According to r2SCAN+rVV10, PdSnS2 [C2/c] has a ρ_calc of 5.17 g/cm^3, a formation energy ΔEcp relative to the most competing phases of 172 meV atom⁻¹ and a cohesion energy of 3.87 eV/atom.